Task: estimate the r2SCAN shifted to the HSE06 gap result for BaBiVO5 (P-1).
Answer: static index of refraction (electronic only) 2.03, optical permittivity ε_opt 4.10, optical constant n at 589 nm 2.09, Δn (long-wavelength limit) 0.066, double refraction for 589 nm light 0.081 and Abbe number 24

Task: estimate the r2SCAN+rVV10 shifted to the HSE06 gap result for Sn2UTl3S6 (C2/m).
Answer: static index of refraction (electronic only) 3.08, optical permittivity ε_opt 9.50, optical constant n at 589 nm 3.63, Δn (long-wavelength limit) 0.156, double refraction for 589 nm light 0.226 and threshold energy for direct absorption of 1 per micrometer 1.84 eV

Q: What does r2SCAN+rVV10 shifted to the HSE06 gap give for BeK2Se2 (Ibam)?
A: The static index of refraction (electronic only) is 2.01, the optical permittivity ε_opt is 4.05, the optical constant n at 589 nm is 2.09, the Δn (long-wavelength limit) is 0.068, the double refraction for 589 nm light is 0.076 and the Abbe number is 19.

Q: What does r2SCAN+U shifted to the HSE06 gap give for Au3Co4YO12 (Im-3)?
A: The static index of refraction (electronic only) is 2.62, the optical permittivity ε_opt is 6.87, the optical constant n at 589 nm is 2.78, the Abbe number is 12, the threshold energy for direct absorption of 1 per micrometer is 2.92 eV and the theoretical optical absorption onset relative to Eg is 0.12 eV.